Calculated properties

When the loss of CHF from CHF2CHF to give CHF2 in the gas phase (parent molecule: 1,2,2-trifluoroethyl radical) is calculated with ωB97M-V//ωB97X-D3(BJ) (remark: not checked against measurements), the bond dissociation energy at 0 K is 3.72 eV. When the vapor-phase elimination of atomic H from HOCH2CH2OH to give HOCHCH2OH (parent molecule: ethylene glycol) is calculated with B2GP-PLYP-D3(BJ)//ωB97X-D3(BJ) (remark: not checked against measurements), the bond dissociation energy at 0 K is 3.91 eV. When the loss of CO from Ir(SiH3)(CO) to give Ir(SiH3) in the gas phase is calculated with B2GP-PLYP-D3(BJ)//ωB97X-D3(BJ) (remark: not checked against measurements; includes a large, rough spin-orbit shift), the bond dissociation energy at 0 K is 2.81 eV. We ran r2SCAN-D4//ωB97X-D3(BJ) on the gas-phase dissociation RhCp(C2Me2)(CO) → RhCp(CO) + MeC≡CMe (C2Me2: 2-butyne) (remark: not checked against measurements; a ground state's spin is unsure) and found that its bond dissociation energy at 0 K is 2.07 eV. When the gas-phase dissociation SiMe2(tBu) → SiMe2 + tBu is calculated with PBE0-D3(BJ)//ωB97X-D3(BJ) (remark: not checked against measurements), the bond dissociation energy at 0 K is 2.33 eV. We ran PBE0-D3(BJ)//ωB97X-D3(BJ) on the gas-phase dissociation RuCpMe → RuMe + Cp (remark: not checked against measurements) and found that its bond dissociation energy at 0 K is 3.73 eV. We ran PBE0-D3(BJ)//ωB97X-D3(BJ) on the Zr–Cl bond in gas-phase ZrCl (remark: not checked against measurements; a ground state's spin is unsure; an atom's spin-orbit lowering may be too small) and found that its bond dissociation energy at 0 K is 5.01 eV. When the vapor-phase elimination of atomic F from SiH2FI to give SiH2I is calculated with CCSD(T)//ωB97X-D3(BJ) (remark: not checked against measurements), the bond dissociation energy at 0 K is 6.43 eV. We ran ωB97M-V//ωB97X-D3(BJ) on the loss of NH3 from SiCl3(NH3) to give SiCl3 in the gas phase (remark: not checked against measurements) and found that its bond dissociation energy at 0 K is 0.34 eV. When the vapor-phase elimination of atomic F from SiF(OH)2 to give Si(OH)2 is calculated with PBE0-D3(BJ)//ωB97X-D3(BJ) (remark: not checked against measurements), the bond dissociation energy at 0 K is 4.56 eV. When the gas-phase dissociation SiH2(NMe3) → SiH(NMe3) + H is calculated with PBE0-D3(BJ)//ωB97X-D3(BJ) (remark: not checked against measurements), the bond dissociation energy at 0 K is 3.16 eV. We ran B2GP-PLYP-D3(BJ)//ωB97X-D3(BJ) on the gas-phase dissociation Co(CO)(NO)(SMe2) → Co(CO)(SMe2) + NO (remark: not checked against measurements; spin-contaminated; an electronic state is unsure) and found that its bond dissociation energy at 0 K is 2.26 eV.